Calculated properties

HISS run on N dangling-bond site backed by two Si with F added, close to the Si3N4/polar-GaN interfaces, depth 2.5 Å in a-Si3N4 from interface 2 with the N face (000-1) of GaN (remark: one site in one model; the glass itself may hold the carrier; a lower structure may be missing; the passivant doesn't stay bonded at the defect; the defect moves or rebonds away from this site; the same calculation in HSE06 missed its lab check) finished: (+2/+1) charge transition level above the VBM of GaN = 0.96 eV